Simulation summary

Task: estimate the r²SCAN and r²SCAN+rVV10 result for GaAgTeS (I212121, No. 24).
Answer: largest electrons' part of the Pockels coefficient 2.83 pm/V

Q: What does r²SCAN give for Zn6Pr2Ge3 (P-62m, No. 189)?
A: The rms displacement at 298 K (Pr, c) is 0.075 Å, the rms displacement at 298 K (Pr, perpendicular to c) is 0.079 Å, the rms displacement at 298 K (Zn, c) is 0.121 Å, the rms displacement at 298 K (Zn, perpendicular to c) is 0.101 Å, the rms displacement at 298 K (Ge, c) is 0.077 Å and the rms displacement at 298 K (Ge, perpendicular to c) is 0.081 Å.

Q: What does HSE06 + spin-orbit coupling give for electrons as charge carriers in Au2MgO4 (I41/a, No. 88)?
A: The highest power factor over relaxation time (300 K) is 9.8 ×10¹⁰ W/(m K² s), the highest power factor over relaxation time (600 K) is 22 ×10¹⁰ W/(m K² s) and the highest power factor over relaxation time (900 K) is 27 ×10¹⁰ W/(m K² s).

Task: estimate the r²SCAN result for AuIrS2 (R-3m) (at 300 K).
Answer: lattice thermal conductivity 38 W/(m K), isotopically pure lattice thermal conductivity 38 W/(m K), lattice thermal conductivity in 100 nm grains 15 W/(m K), lattice thermal diffusivity 20 mm²/s, isochoric heat capacity 1.88 MJ/(m³ K) and heat capacity weighted anharmonic linewidth percent of frequency 0.42

Q: What does r²SCAN + spin-orbit coupling give for AgAsS (Pnma, No. 62) (remark: The undoped crystal's own electrons and holes change the coefficient by 10 μV/K or more up to 10¹⁸ per cm³ at 300 K, up to 10¹⁹ at 600 K and up to 10²⁰ at 900 K, and the second set's often at heavier doping and lower temperature too. Those values, of which some even have their sign reversed, hang on the gap, and on giving electrons and holes the same relaxation time. r2SCAN usually makes a gap too narrow. HSE06 gives these bands a gap of 0.60 eV)?
A: The undoped Seebeck coefficient with scattering by density of states (300 K) is 95 μV/K, the undoped Seebeck coefficient with scattering by density of states (600 K) is 49 μV/K and the undoped Seebeck coefficient with scattering by density of states (900 K) is 21 μV/K.

Q: What does r²SCAN+rVV10 give for Sn2BaIF5 (Pmma, No. 51) (remark: has imaginary modes)?
A: The most imaginary phonon frequency is -36 cm-1, the highest phonon frequency is 488 cm-1 and the highest longitudinal phonon frequency at gamma is 488 cm-1.

Task: estimate the r²SCAN+U result for Ga2MnMgO6 (R3, No. 146).
Answer: calculated non-polar reference's band gap 2.94 eV

Q: What does r²SCAN+rVV10 give for ZrMnTe3 (P21/m, No. 11) (300 K)?
A: The median free path (heat carriers) is 22 nm, the median speed (heat carriers) is 1.9 km/s and the median lifetime (heat carriers) is 10 ps.